PBEsol predicts that SnGe9 (Imm2) (at 2 GPa) has a maximum first-shell Sn–neighbour separation r_max of 2.605 Å and a relative volume change of -2.860 %.
r²SCAN+D3(BJ) gives TiSnSe4 (No. 10) (-2% (100) biaxial strain) a maximum first-shell Sn–neighbour separation r_max of 2.708 Å and a lattice strain perpendicular to the (100) planes of 2.801 %.
PBEsol gives Cu6GaSn (No. 25) (+0.8% (001) biaxial strain) a maximum first-shell Sn–neighbour separation r_max of 2.701 Å and a lattice strain perpendicular to the (001) planes of -0.853 %.
PBE predicts that Zn2HfSnN4 (No. 7) (pressure: 4 GPa) has a maximum first-shell Sn–neighbour separation r_max of 2.078 Å and a relative volume change of -2.725 %.
PBEsol gives Ag6GaSn (Pmm2) (-1.5% biaxial strain in the (001) plane) a maximum first-shell Sn–neighbour separation r_max of 2.985 Å and a lattice strain perpendicular to the (001) planes of 1.910 %.
LDA gives Mn2SnMoO7 (No. 8) (+2% (001) biaxial strain) a maximum first-shell Sn–neighbour separation r_max of 2.294 Å and a lattice strain perpendicular to the (001) planes of -1.928 %.
PBEsol predicts that SnSiO4 (P2) (at 3 GPa) has a maximum first-shell Sn–neighbour separation r_max of 2.245 Å and a relative volume change of -7.686 %.
PBE predicts that SnSi2Ge3 (No. 44) has a maximum first-shell Sn–neighbour separation r_max of 2.674 Å.
rev-vdW-DF2 gives PtP2SnSe6 (No. 5) (uniaxial [001] strain of -1%) a maximum first-shell Sn–neighbour separation r_max of 3.269 Å and an average Poisson strain of 0.149 %.
rev-vdW-DF2 predicts that Sn2SSe (Pmn21) (-2% biaxial strain in the (010) plane) has a maximum first-shell Sn–neighbour separation r_max of 2.797 Å and a lattice strain perpendicular to the (010) planes of 1.027 %.
r2SCAN predicts that Ag3Cu3Sn2 (No. 25) (-1% (001) biaxial strain) has a maximum first-shell Sn–neighbour separation r_max of 3.031 Å and a lattice strain perpendicular to the (001) planes of 1.415 %.
PBEsol gives Au2Ag3In5Sn2 (No. 8) (+2% (001) biaxial strain) a maximum first-shell Sn–neighbour separation r_max of 3.607 Å.